Calculated properties

* rhombohedral ZnMoO<sub>3</sub> (space group R-3c, no. 167): r2SCAN+U (remark: the magnetic order is undecided) net moment 0.40 μB per atom
* tetragonal Mn<sub>2</sub>HgSn (space group P4/mmm, no. 123): r2SCAN+rVV10 net moment 0.00 μB per atom
* trigonal CoZrRuO<sub>6</sub> (space group P-31c, no. 163): r2SCAN+U net moment 0.00 μB per atom
* monoclinic BaTiP<sub>2</sub> (space group C2/m, no. 12): r²SCAN net moment 0.00 μB per atom